compound; space group; case; functional; remark; result
Y3PbC; Pm-3m; -0.8% biaxial strain in the (110) plane; DFT-r2SCAN; -; "average DOS within approximately ±0.2 eV of the Fermi level 0.448 states/eV per atom; energy relative to the unstrained structure 1.882 meV per atom; direction-averaged in-plane stress σip (positive for tension) -1.554 GPa"
ordered BaSi0.25Ge0.75; Cm; -; rMS-RPBEl; -; average DOS within approximately ±0.2 eV of the Fermi level 0.290 states/eV per atom
LaCoSn6; P4/mmm; at 0.5 GPa; OFR2; -; average DOS within approximately ±0.2 eV of the Fermi level 0.802 states/eV per atom
Au2CuSbS4; I-42m; -; DFT-HSE06; -; average DOS within approximately ±0.2 eV of the Fermi level 0.055 states/eV per atom
BaTlO3; Pm-3m; -; DFT (LDA); -; "average DOS within approximately ±0.2 eV of the Fermi level 0.298 states/eV per atom; modulus of rigidity (Hill average) 57.02 GPa; Hill-averaged Young's modulus 148.2 GPa; single-crystal elastic constant C11 229.5 GPa; single-crystal elastic constant C12 70.15 GPa; single-crystal elastic constant C44 45.46 GPa"
Sc4ZrCd5; P4/mmm; -; rev-vdW-DF2; -; average DOS within approximately ±0.2 eV of the Fermi level 1.109 states/eV per atom
Co3Zn4; R-3m; -; AM05; doubtful: the cells may differ in a second way, such as a distortion that only some of them made, so their differences needn't come from the stated change; average DOS within approximately ±0.2 eV of the Fermi level 1.062 states/eV per atom
Ag; Fm-3m; +1.5% biaxial strain in the (110) plane, other dimensions held; WC; -; "average DOS within approximately ±0.2 eV of the Fermi level 0.276 states/eV per atom; mean carrier speed at the Fermi energy 13.88 10⁵ m/s"
VRe; Imma; -; BLYP; -; "average DOS within approximately ±0.2 eV of the Fermi level 0.573 states/eV per atom; mean carrier speed at the Fermi energy 5.748 10⁵ m/s"
HfPdCu; I4mm; -; PBEsol+SOC; -; average DOS within approximately ±0.2 eV of the Fermi level 0.408 states/eV per atom
MgSnAs2; Cm; -; DFT-r2SCAN; -; average DOS within approximately ±0.2 eV of the Fermi level 0.065 states/eV per atom
Hf; R-3m; -; DFT-PBEsol; -; "average DOS within approximately ±0.2 eV of the Fermi level 1.027 states/eV per atom; mean carrier speed at the Fermi energy 3.699 10⁵ m/s"
Fe6GaSn; P-6m2; -; DFT-r2SCAN; -; "average DOS within approximately ±0.2 eV of the Fermi level 0.492 states/eV per atom; spin polarization P close to the Fermi level -32.48 %; largest single-site spin moment (m_max) 2.688 Bohr magnetons"
epsilon-TiO; -; -0.75% biaxial strain in the (0001) plane; DFT (LDA); doubtful: the average over energy may be far from the value at the Fermi level itself, and can even change the other way; average DOS within approximately ±0.2 eV of the Fermi level 0.177 states/eV per atom
Hf2S2SeTe; Cm; at 4 GPa; r2SCAN+D3(BJ); -; average DOS within approximately ±0.2 eV of the Fermi level 0.056 states/eV per atom
Fe7Ni; Pmmm; -0.75% biaxial strain in the (001) plane; DFT-r2SCAN; -; "average DOS within approximately ±0.2 eV of the Fermi level 0.538 states/eV per atom; spin polarization P close to the Fermi level -50.70 %; largest single-site spin moment (m_max) 2.999 Bohr magnetons; energy relative to the unstrained structure 1.346 meV per atom; direction-averaged in-plane stress σip (positive for tension) -2.561 GPa"
NiGe2; C2/m; -; DFT-r2SCAN; -; average DOS within approximately ±0.2 eV of the Fermi level 0.314 states/eV per atom
La2Au4Zn2AlGa; C222; +5.4% shear strain between [100] and [010]; DFT-r2SCAN; doubtful: the k-mesh, or the interpolation on it, may be too coarse; average DOS within approximately ±0.2 eV of the Fermi level 0.608 states/eV per atom
trigonal BaSi2; P-3m1; -; DFT (LDA); -; "average DOS within approximately ±0.2 eV of the Fermi level 0.332 states/eV per atom; mean carrier speed at the Fermi energy 5.694 10⁵ m/s"
SbAl3N2P2; P3m1; -; DFT-r2SCAN; -; average DOS within approximately ±0.2 eV of the Fermi level 0.177 states/eV per atom
UPtPb; P-62m; -; optB86b-vdW; -; "average DOS within approximately ±0.2 eV of the Fermi level 2.421 states/eV per atom; spin polarization P close to the Fermi level 79.88 %; largest single-site spin moment (m_max) 2.415 Bohr magnetons"
NiPd5Cd2; I4/mmm; -; DFT-r2SCAN; -; "average DOS within approximately ±0.2 eV of the Fermi level 0.778 states/eV per atom; spin polarization P close to the Fermi level -49.93 %; largest single-site spin moment (m_max) 0.926 Bohr magnetons"
Ag5Al2; I4/mmm; at 7.5 GPa; HSE03; -; average DOS within approximately ±0.2 eV of the Fermi level 0.207 states/eV per atom
BaPdZn3; Pm-3m; at 6 GPa; DFT-PBEsol; -; average DOS within approximately ±0.2 eV of the Fermi level 0.519 states/eV per atom
ZnV2Se4; C2/m; +1.5% biaxial strain in the (001) plane; BEEF-vdW; -; average DOS within approximately ±0.2 eV of the Fermi level 0.497 states/eV per atom
YNi2B2; Fddd; +1% uniaxial strain along [001]; DFT-HSE06; -; "average DOS within approximately ±0.2 eV of the Fermi level 0.360 states/eV per atom; energy relative to the unstrained structure 0.535 meV per atom; stress along the uniaxial loading direction (positive for tension) 1.337 GPa"
YGe2; Cmcm; -; DFT (LDA); -; average DOS within approximately ±0.2 eV of the Fermi level 0.452 states/eV per atom
Fe5Ge2; C2/m; spins ferromagnetic; DFT-PBEsol; -; "average DOS within approximately ±0.2 eV of the Fermi level 0.849 states/eV per atom; spin polarization P close to the Fermi level -34.02 %; largest single-site spin moment (m_max) 2.191 Bohr magnetons"
SrHg3Ga; I4mm; -; DFT-r2SCAN; -; average DOS within approximately ±0.2 eV of the Fermi level 0.425 states/eV per atom
B2 TaRu; Pm-3m; at 1.5 GPa; DFT-r2SCAN; -; "average DOS within approximately ±0.2 eV of the Fermi level 1.506 states/eV per atom; mean carrier speed at the Fermi energy 3.501 10⁵ m/s"
Ca2MgHgBi4; I-4m2; -; DFT-PBEsol; doubtful: the k-mesh, or the interpolation on it, may be too coarse; average DOS within approximately ±0.2 eV of the Fermi level 0.222 states/eV per atom
YPd4Cu2Si; R-3m; -; DFT-HSE06; -; average DOS within approximately ±0.2 eV of the Fermi level 0.367 states/eV per atom